Calculated properties

Within PBE0@PBE, the (110) surface of zinc-blende GaP in F-43m (5.8 Å film) is found to have an electron affinity of 4.40 eV. Experiment gives the (110) surface of GaP (F-43m) an electron affinity of 3.45 eV (single crystal, (110) face, cleaved surface, approximate preliminary value, photoemission).
A (10-10) film of AlN (about 8 Å thick, with In for the outermost Al) was studied in HSE06@PBE, where its electron affinity equals 4.03 eV.
Within PBE+D3(BJ), a two-dimensional crystal of S$_{3}$Sb$_{4}$Te$_{3}$ in #8 (number of layers: 1) (remark: doubtful) is found to have an electron affinity of 4.17 eV.
Within PBE, the (11-20) face of MnTe$_{2}$Zn in #160 (film thickness 6.5 Å) (remark: not the ground state) is found to have an electron affinity of 4.36 eV.
The (100) face of GeHgSe$_{2}$ in #31 (film thickness 7.8 Å) was studied in HSE06, where its electron affinity equals 5.02 eV.
Within PBEsol, a two-dimensional crystal of CdI2-type platinum(IV) selenide (number of layers: 1) is found to have an electron affinity of 4.39 eV.
A two-dimensional crystal of GaIn$_{3}$Se$_{4}$ was studied in r2SCAN+D4 (remark: doubtful), where its electron affinity equals 4.17 eV.
The (11-20) surface of MgGeN2 in R-3m (5.9 Å film) was studied in PBE, where its electron affinity equals 3.66 eV.
Within PBEsol, the (010) face of GaInS$_{3}$ in #9 (film thickness 6.7 Å) is found to have an electron affinity of 4.78 eV.
The (111) face of antifluorite dipotassium hexachloroplatinate (film thickness 5.8 Å) was studied in LDA, where its electron affinity equals 4.74 eV.
The (101) face of defect stannite zinc indium selenide in #121 (film thickness 10.5 Å) was studied in PBE, where its electron affinity equals 4.72 eV.
The (010) surface of marcasite-type RuAs2 in Pnnm (9.3 Å film) was studied in HSE06 (remark: doubtful: the step to a band edge, which was taken from another method's bands, may not hold here), where its electron affinity equals 4.96 eV.